Formula, Symmetry, System, Method, Result
ZrIr2Zn, "P4/mmm, no. 123", under biaxial strain of -0.75% in the (110) plane, PET-OMat-S (machine-learned potential), volume 16 Å³/atom
RbAlSi, P-6m2, on the lattice of CsAlSi, AM05, theoretical smallest direct gap 0.219 eV